Calculated properties

Calculations on Al at a substitutional site adjacent to N at a substitutional site (Al_Si–N_Si) in diamond cubic Si (charge -1, spin 1/2, about Cs symmetry, nucleus: Si with 4 Si at 2.36 Å, 5.87 Å from the atom with the most spin) with r2SCAN on HSE06 geometries yield a net unpaired spin inside the atomic Voronoi polyhedron of 0.017 electrons.